Computed values

| compound | method | remark | D_0 [eV] |
|---|---|---|---|
| gas-phase dissociation Mg(OH)(OiPr) → Mg(OiPr) + OH | ωB97M-V//ωB97X-D3(BJ) | not checked against measurements | 4.67 |